Computed values

GaO(CH4N2)(CH4PO3N2)(CH5PO3N2)2(OH)2 [P1] by r2SCAN+rVV10 → modulus of rigidity (G) 14 GPa, tensile modulus 35 GPa